| Formula | System | Theory | Remark | Wavenumber of the stiffest harmonic H mode [cm-1] | net Bader charge of H [e] |
|---|---|---|---|---|---|
| an O vacancy holding one H in amorphous Ga2O3 | charge -1, with H bonded to Ga at 1.68 Å, Ga at 1.90 Å, and 2.32 Å from the nearest O | r2SCAN | a learned potential made the glass; this method's wavenumbers just missed their lab check | 1508 | -0.50 |
| H interstitial in an amorphous Ga-Zn mixed oxide (Ga:Zn = 5:1 by moles of metal) | -1 charge state, H–Ga bond length 1.53 Å, shortest H···O distance 2.57 Å | r2SCAN | a learned potential made the glass; this method's wavenumbers just missed their lab check | 2015 | -0.35 |
| H at an interstitial site in a-InGaZnO4 | H bound to Zn/In at 1.71/1.86 Å, q = -1, no O closer to H than the one at 2.43 Å | r2SCAN | a learned potential made the glass; this method's wavenumbers just missed their lab check | 1660 | -0.44 |
| interstitial H in a non-crystalline In-Ga-Zn mixed oxide (In:Ga:Zn = 1:2:1 by moles of metal) | H bound to Ga/In at 1.81/1.91 Å, q = -1, no O closer to H than the one at 2.46 Å | r2SCAN | a learned potential made the glass; this method's wavenumbers just missed their lab check | 1335 | -0.47 |
| O vacancy with one H inside, in amorphous InHfO (cation ratio In:Hf = 5:1) | charge -1, H coordinated by 2 In (1.68 Å, 2.30 Å), nearest-neighbour O of H at 2.17 Å | r2SCAN | a learned potential made the glass; this method's wavenumbers just missed their lab check | 1989 | -0.37 |
| H interstitial in an amorphous In-Zn mixed oxide (In:Zn = 2:1 by moles of metal) | H bound to Zn/In at 1.81/1.85 Å, q = -1, no O closer to H than the one at 2.52 Å | r2SCAN | a learned potential made the glass; this method's wavenumbers just missed their lab check | 1484 | -0.45 |
| O vacancy with one H inside, in amorphous InZnO (cation ratio In:Zn = 1:3) | charge -1, H coordinated by 2 Zn (1.74 Å, 1.80 Å), nearest-neighbour O of H at 2.66 Å | r2SCAN | a learned potential made the glass; this method's wavenumbers just missed their lab check | 1285 | -0.47 |
| an O vacancy holding one H in amorphous In-Zn oxide (In:Zn = 5:1) | charge +1, with H bonded to In at 1.86 Å, In at 2.06 Å, In at 2.33 Å, and 2.53 Å from the nearest O | r2SCAN | a learned potential made the glass; this method's wavenumbers just missed their lab check | 1442 | -0.46 |
| an O vacancy holding one H in amorphous In-Ga-Zn oxide (In:Ga:Zn = 5:1:6) | charge +1, with H bonded to Zn at 1.69 Å, In at 1.95 Å, and 2.52 Å from the nearest O | r2SCAN | a learned potential made the glass; this method's wavenumbers just missed their lab check | 1280 | -0.43 |
| an O vacancy holding one H in amorphous Ga-Zn oxide (Ga:Zn = 2:1) | charge +1, with H bonded to Ga at 1.66 Å, Ga at 1.83 Å, and 2.77 Å from the nearest O | r2SCAN | a learned potential made the glass; this method's wavenumbers just missed their lab check | 1570 | -0.45 |
| an O vacancy holding one H in amorphous In-Ga-Zn oxide (In:Ga:Zn = 3:1:1) | charge -1, with H bonded to Zn at 1.64 Å, In at 2.22 Å, In at 2.25 Å, and 2.40 Å from the nearest O | r2SCAN | a learned potential made the glass; this method's wavenumbers just missed their lab check | 1484 | -0.47 |
| single hydrogen atom at an oxygen vacancy site in amorphous In-Ga-Zn oxide, cation ratio In:Ga:Zn = 1:1:4 | charge state +1, H–Ga bonds 1.84 and 1.87 Å, H–Zn bond 2.01 Å, shortest H–O distance 2.80 Å | r2SCAN | a learned potential made the glass; this method's wavenumbers just missed their lab check | 1087 | -0.50 |
| interstitial H in a non-crystalline In-Ga-Zn mixed oxide (In:Ga:Zn = 1:3:2 by moles of metal) | H bound to Ga/Zn at 1.64/1.76 Å, q = -1, no O closer to H than the one at 2.50 Å | r2SCAN | a learned potential made the glass; this method's wavenumbers just missed their lab check | 1718 | -0.44 |
| O vacancy with one H inside, in amorphous SnZnO (cation ratio Sn:Zn = 1:2) | H bound to Sn/Zn at 1.85/1.92 Å, q = +1, no O closer to H than the one at 2.52 Å | r2SCAN | a learned potential made the glass; this method's wavenumbers just missed their lab check | 1453 | -0.48 |
| single hydrogen atom at an oxygen vacancy site in amorphous In-Ga-Sn oxide, cation ratio In:Ga:Sn = 4:1:1 | H bound to Ga/In at 1.63/2.29 Å, q = -1, no O closer to H than the one at 2.65 Å | r2SCAN | a learned potential made the glass; this method's wavenumbers just missed their lab check | 1590 | -0.48 |
| interstitial H in amorphous In-Ga-Zn oxide (In:Ga:Zn = 2:2:1) | charge -1, with H bonded to In at 1.98 Å, Ga at 2.11 Å, In at 2.17 Å, and 2.36 Å from the nearest O | r2SCAN | a learned potential made the glass; this method's wavenumbers just missed their lab check | 1074 | -0.50 |
| O vacancy with one H inside, in amorphous InZnO (cation ratio In:Zn = 1:2) | charge -1, H coordinated by 2 Zn (1.67 Å, 1.70 Å), nearest-neighbour O of H at 2.46 Å | r2SCAN | a learned potential made the glass; this method's wavenumbers just missed their lab check | 1353 | -0.44 |
| interstitial H in amorphous In-Ga-Zn oxide (In:Ga:Zn = 2:1:1) | charge -1, with H bonded to Zn at 1.64 Å, In at 1.83 Å, and 2.67 Å from the nearest O | r2SCAN | a learned potential made the glass; this method's wavenumbers just missed their lab check | 1794 | -0.43 |
| H at an interstitial site in a-In2O3 | charge -1, H coordinated by 2 In (1.84 Å, 1.99 Å), nearest-neighbour O of H at 2.50 Å | r2SCAN | a learned potential made the glass; this method's wavenumbers just missed their lab check | 1468 | -0.44 |
| O vacancy with one H inside, in amorphous InGaO (cation ratio In:Ga = 1:2) | -1 charge state, H–Ga bond length 1.54 Å, shortest H···O distance 2.34 Å | r2SCAN | a learned potential made the glass; this method's wavenumbers just missed their lab check | 2018 | -0.42 |
| an O vacancy holding one H in amorphous In-Ga oxide (In:Ga = 3:1) | charge -1, with H bonded to In at 1.74 Å, In at 2.32 Å, and 2.40 Å from the nearest O | r2SCAN | a learned potential made the glass; this method's wavenumbers just missed their lab check | 1743 | -0.42 |
| interstitial H in amorphous In-Ga-Zn oxide (In:Ga:Zn = 2:1:2) | charge -1, with H bonded to Ga at 1.60 Å, Ga at 2.12 Å, and 2.48 Å from the nearest O | r2SCAN | a learned potential made the glass; this method's wavenumbers just missed their lab check | 1760 | -0.44 |
| single hydrogen atom at an oxygen vacancy site in amorphous In-Ga-Zn oxide, cation ratio In:Ga:Zn = 1:4:1 | charge -1, H coordinated by 2 Ga (1.59 Å, 1.93 Å), nearest-neighbour O of H at 2.46 Å | r2SCAN | a learned potential made the glass; this method's wavenumbers just missed their lab check | 1856 | -0.46 |
| single hydrogen atom at an oxygen vacancy site in amorphous In-Ga-Zn oxide, cation ratio In:Ga:Zn = 5:1:3 | H bound to Zn/In at 1.67/2.11 Å, q = -1, no O closer to H than the one at 2.63 Å | r2SCAN | a learned potential made the glass; this method's wavenumbers just missed their lab check | 1375 | -0.47 |
| single hydrogen atom at an oxygen vacancy site in amorphous In-Ga-Zn oxide, cation ratio In:Ga:Zn = 10:1:1 | charge -1, H coordinated by 2 In (1.82 Å, 1.99 Å), nearest-neighbour O of H at 2.60 Å | r2SCAN | a learned potential made the glass; this method's wavenumbers just missed their lab check | 1499 | -0.44 |
| an O vacancy holding one H in amorphous In-Ga-Zn oxide (In:Ga:Zn = 1:3:6) | charge +1, with H bonded to Zn at 1.67 Å, Zn at 1.74 Å, and 2.83 Å from the nearest O | r2SCAN | a learned potential made the glass; this method's wavenumbers just missed their lab check | 1442 | -0.44 |
| interstitial H in amorphous In-Ga-Zn oxide (In:Ga:Zn = 3:1:2) | charge -1, with H bonded to In at 1.78 Å, Ga at 2.16 Å, and 2.35 Å from the nearest O | r2SCAN | a learned potential made the glass; this method's wavenumbers just missed their lab check | 1652 | -0.44 |
| H interstitial in an amorphous In-Ga mixed oxide (In:Ga = 1:1 by moles of metal) | -1 charge state, H–Ga bond length 1.56 Å, shortest H···O distance 2.44 Å | r2SCAN | a learned potential made the glass; this method's wavenumbers just missed their lab check | 1905 | -0.42 |
| single hydrogen atom at an oxygen vacancy site in amorphous In-Ga-Zn oxide, cation ratio In:Ga:Zn = 2:1:3 | H bound to Ga/Zn at 1.57/1.99 Å, q = +1, no O closer to H than the one at 2.41 Å | r2SCAN | a learned potential made the glass; this method's wavenumbers just missed their lab check | 1887 | -0.41 |
| O vacancy with one H inside, in amorphous InZnO (cation ratio In:Zn = 1:5) | charge +1, H coordinated by 2 Zn (1.67 Å, 1.69 Å), nearest-neighbour O of H at 2.57 Å | r2SCAN | a learned potential made the glass; this method's wavenumbers just missed their lab check | 1493 | -0.43 |
| interstitial H in amorphous In-Ga-Zn oxide (In:Ga:Zn = 2:3:1) | charge -1, with H bonded to In at 1.96 Å, In at 2.02 Å, and 2.55 Å from the nearest O | r2SCAN | a learned potential made the glass; this method's wavenumbers just missed their lab check | 1286 | -0.49 |
| interstitial H in amorphous In-Ga-Zn oxide (In:Ga:Zn = 3:2:1) | charge -1, with H bonded to In at 1.73 Å, and 2.56 Å from the nearest O | r2SCAN | a learned potential made the glass; this method's wavenumbers just missed their lab check | 1744 | -0.34 |